Simulation summary

TiTaS4 (Pmc2_1) was studied in rev-vdW-DF2, where its net spin moment equals 0.00 μB/atom. Within r²SCAN+U, Tb3NiAlO7 (P63) (remark: 4f moments left out; the magnetic order is undecided) is found to have a net spin moment of 0.17 μB/atom. Within DFT (r2SCAN), MgZnSiO4 (Pnma) is found to have a net spin moment of 0.00 μB/atom. Within r²SCAN+rVV10, Cs3C8 (P-6m2) is found to have a net spin moment of 0.00 μB/atom. Within r²SCANh, NaBiNiWO6 (P21) is found to have a net spin moment of 0.00 μB/atom. Fe2Rh3Pd (P4/mmm) was studied in DFT (r2SCAN), where its net spin moment equals 0.00 μB/atom. Within DFT (r2SCAN), ZnBeSe2 (I-42d) is found to have a net spin moment of 0.00 μB/atom. Within r²SCAN+rVV10, PbSe2 (I4/mcm) is found to have a net spin moment of 0.00 μB/atom. MgPd2Ga (Fm-3m) was studied in DFT (r2SCAN), where its net spin moment equals 0.00 μB/atom. CsZr2As3 (P-3m1) was studied in DFT (r2SCAN), where its net spin moment equals 0.00 μB/atom. Sr32Se31 (Pm-3m) was studied in DFT (r2SCAN), where its net spin moment equals 0.00 μB/atom. LuSc2WRu4 (R-3m) was studied in DFT (r2SCAN), where its net spin moment equals 0.00 μB/atom. Within DFT (r2SCAN), Li2PbGeS3 (R3m) is found to have a net spin moment of 0.00 μB/atom. CsTiVW7Si18N36 (P-6m2) was studied in DFT (r2SCAN), where its net spin moment equals 0.00 μB/atom. MnIr2Al4 (R-3m) was studied in DFT (r2SCAN), where its net spin moment equals 0.48 μB/atom. Within r²SCAN+rVV10, RbK2VSe3S (Pnma) is found to have a net spin moment of 0.00 μB/atom.